First-principles data

compound, space group, system, theory, mean atomic volume [Å3/atom]
AgBa₂CuF₂Te₂, "P-4m2, #115", at 4 GPa, PBEsol, 21.4